Task: estimate the DFT-r2SCAN result for Li$_8$SeS$_3$O$_{16}$ (P1).
Answer: cell volume per atom 11.9 Å3/atom